First-principles data

Within r2SCAN, Si diffusion along the bcc W Σ5[001](210) STGB (remark: this method missed its lab check; may depend on the cell's width) is found to have a segregation energy, E$_{seg}$, with respect to the most stable bulk site in W (negative for attraction) of -2.29 eV.